Computed values

| Formula | Space group | System | Method | Volume [Å³/atom] |
|---|---|---|---|---|
| tetragonal Al3AsSb2 | I-4m2 | +1.5% uniaxial strain along [001] | PET-OMat-S+D3(BJ) (machine-learned potential) | 27 |